Crystal; Space group; Case; Method; Result
MgInAlO4; R3m; substitutional zinc on the magnesium site, 1-in-4 replacement; DFT-LDA; "calculated maximum gap around the Fermi energy 2.013 eV; calculated energy gap between occupied and unoccupied states 2.013 eV"
HfSnSe4; I41/a; -; DFT (PBEsol); calculated band-gap energy 0.0 eV